DFT results

Compound; Symmetry; Case; Method; Result
Rb2CdPuSe4; P2/m; -; r2SCAN+rVV10; energy separation to the next valence band of the same spin 0.00 eV
Nb₆CoSn₂; No. 189; -; r2SCAN; "shortest Nb–Co bond length 2.48 Å; shortest Nb–Sn bond length 2.87 Å"
Ba₂Ga₂Ge₂As; No. 12; -; r2SCAN; "bare conduction-electron plasma energy E_p 3.25 eV; minimum Drude plasma frequency over polarization directions 2.47 eV; lowest plasmon excitation energy 11.50 eV; solar absorptance of an opaque sample 51 %; luminous transmittance of a 10 nm thick film 28 %; hyperbolic bandwidth 0.00 eV"
elpasolite Cs₂NaMoCl₆; -; -; r2SCAN+U+rVV10; "energy above the convex hull 0.0 meV per atom; mass density 3.56 g cm⁻³"
scheelite-type GdVO₄; -; -; r2SCAN; average spin moment m_s per Gd site including the moments it induces 7 μB
half-Heusler NbRuSb; -; recoil-free γ-ray resonance absorption by antimony-121; r2SCAN; "δ_IS (Sb, rel. to InSb) 2.83 mm/s; antimony nuclear quadrupole coupling e²Qq 0.00 mm/s"
Sc₅GeSb₂; No. 62; recoil-free γ-ray resonance absorption by antimony-121; r2SCAN; "δ_IS (Sb, rel. to InSb) 1.79 mm/s; antimony nuclear quadrupole coupling e²Qq 1.97 mm/s; EFG V_zz (Sb) -4.48 ×10²¹ V/m²; Sb quadrupolar asymmetry parameter η_Q 0.91"
Zr₅RuRh₄; No. 123; -; r2SCAN; "reflectance trough wavelength 490 nm; reflectivity at the dip wavelength 36 %"
La₂MnPd₃P₄; No. 115; -; r2SCAN; "average La Bader charge 1.64 e; average Mn Bader charge 0.79 e; average Pd Bader charge -0.39 e; average P Bader charge -0.73 e"
Sc2RhPtGa4; Amm2; -; r2SCAN; "hyperbolic bandwidth 0.00 eV; mean interband ε″ (800–2500 nm) 26"
La₆AuIn₃; No. 58; -; r2SCAN; (ρλ)_max (worst transport axis) 55.4 ×10⁻¹⁶ Ω m²
Hf3Zr3Sn2; Pmmm; -; r2SCAN; "Bader volume averaged over Hf sites 20.1 Å³; Bader volume averaged over Zr sites 18.8 Å³; Bader volume averaged over Sn sites 29.4 Å³"
C₁₂H₁₉Cl₂N₃OPd; No. 2; -; r2SCAN+rVV10; "shortest H–O bond length 0.97 Å; shortest H–C bond length 1.08 Å; shortest N–C bond length 1.15 Å; shortest Pd–C bond length 1.95 Å; shortest Pd–Cl bond length 2.31 Å"
Yb2O2(CN2); P-3m1; -; HSE06; calculated minimum vertical gap between the valence and conduction bands 4.08 eV
C28H30MnN6O8S2; P-1; -; r2SCAN+rVV10; "elastic stiffness C45 -0.5 GPa; elastic stiffness C46 1.4 GPa; elastic stiffness C56 0.5 GPa"
KZnInF₆; No. 163; -; r2SCAN; electron band mass 0.64 m0